Calculated properties

DD-PBE0 on HSE06 geometries predicts that the $\mathrm{Va_{O}}$–$\mathrm{Va_{Sn}}$ pair in rutile SnO$_2$ (charge -1, spin 1/2, about C1 symmetry, nucleus: Sn with 6 O at 2.06 to 2.09 Å, 3.58 Å from the atom with the most spin) (remark: the isotropic part lacks core polarization) has an isotropic ¹¹⁹Sn hyperfine coupling constant A$_{iso}$ of 22.5 MHz and an anisotropic ¹¹⁹Sn hyperfine coupling constant b (A∥ = a + 2b) of -0.83 MHz.